According to GGA-PBEsol, BiGaO3 [R-3, no. 148] (remark: doubtful) has a harmonic average of the effective mass of holes over crystal directions of 1.293 mₑ.